First-principles data

A (20-1)-oriented surface of monoclinic samarium(III) oxide was studied in r2SCAN, where its adsorption energy of O from the exchange-correlation functional chosen for this run equals 2.40 eV, its ΔE_ads(H₂O) with the XC functional of this run equals -0.80 eV and its relative adsorption energy ΔE_ads(O) − ΔE_ads(H₂O) with the try's XC functional equals 3.20 eV.